Calculated properties

Within r2SCAN+rVV10, monoclinic BiSnP (C2/m) (remark: metallic, and in good metals electrons carry most of the heat) is found to have a K/μ of 3.11, a longitudinal wave velocity of 3.20 km s⁻¹, a transverse acoustic velocity of 1.52 km s⁻¹, a mean acoustic wave velocity of 1.71 km s⁻¹, a Θ_D of 170 K and an amorphous limit of the lattice thermal conductivity of 0.39 W m-1 K-1.